DFT results

OH-terminated α-cristobalite SiO2(101) with 4.9 single Si-OH groups per nm², band of the Hf-O stretch of O bonded to Ge and Hf (mixed with the skeletal bend at Ge bonded to four O; one mode per cell) at the reacting site after the step Ge-O-H* + Hf(NMe2)4 → Ge-O-Hf(NMe2)3* + HNMe2 (earlier: GeCl4 binds at O-H and loses Cl as HCl, then H2O replaces the grafted group's Cl with OH, releasing HCl (three times)), simulation cell of 1.6 nm²
functional: rev-vdW-DF2
remark: such values missed their lab check in r2SCAN+rVV10; the product may have lower forms; less sure, as it couples to atoms that were held
harmonic wavenumber: 469 cm-1

NH2/NH-terminated amorphous Si3N4 (4.3 NH2/nm², 4.3 NH/nm²), band of the rock of CH3 bonded to Si (mixed with the antisymmetric Si-N stretch of N bonded to three Si; skeletal bend at Si bonded to three C and N; the 2nd highest in wavenumber of 4 such; one mode per cell) at the reacting site after the step N-H* + SiMe3(NMe2) → N-SiMe3* + HNMe2, simulation cell of 1.2 nm²
functional: r²SCAN+rVV10
remark: such values missed their lab check in r2SCAN+rVV10; one small patch, and a learned potential made the glass; the product may have lower forms
harmonic wavenumber: 792 cm-1

OH-terminated amorphous InGaZnO4 (6.9 OH nm⁻²), band of the Ga-O stretch of O bonded to Ga and Si (one mode per cell) at the reacting site after the step O-SiH2(NEt2)* + H2O → O-SiH2(OH)* + HNEt2 (earlier: SiH2(NEt2)2 binds at O-H and loses NEt2 as HNEt2), simulation cell of 1.2 nm²
functional: rev-vdW-DF2
remark: such values missed their lab check in r2SCAN+rVV10; one small patch, and a learned potential made the glass; the product may have lower forms
harmonic wavenumber: 518 cm-1

pristine Ru(0001) slab, band of the rock of CH3 bonded to Al and Ru (the higher in wavenumber of 2 such; one mode per cell) at the reacting site after the step AlMe3 → AlMe2* + Me*, simulation cell of 1.0 nm²
functional: rev-vdW-DF2
remark: such values missed their lab check in r2SCAN+rVV10; the product may have lower forms
harmonic wavenumber: 678 cm-1

ferroelectric orthorhombic HfO2, Si–O complex (Si_Hf–O_i), charge +1, C1 symmetry, local vibrational mode: the only one, mainly a stretch of O-O
functional: RPBE at r²SCAN's lattice
remark: its lab check passed, but had no case like this
harmonic wavenumber: 1033 cm-1

hexagonal GaN, Sn–F complex (Sn_Ga–F_i), charge +1, C1 symmetry, local vibrational mode: the 3rd highest of 3, mainly a stretch of Ga-F, in a phonon gap
functional: DFT (r2SCAN)
remark: its lab check passed, but had no case like this
harmonic wavenumber: 441 cm-1
harmonic wavenumber (¹⁵N in place of ¹⁴N at an N 2.17 Å from the defect's F): 435 cm-1

Si(001)-2×1 with adsorbed H on all spectator sites, gain peak (mostly the Si-H stretch of SiH bonded to three Si) in the infrared difference spectrum (after less before, reacting groups only, field normal to the surface, 20 cm-1 line width) of the step BH3(g) → BH2* + H* (at neighbouring atoms of two dimers in one row (bare Si and bare Si)), simulation cell of 2.4 nm²
functional: r²SCAN+rVV10
remark: the product may have lower forms
harmonic wavenumber: 2187 cm-1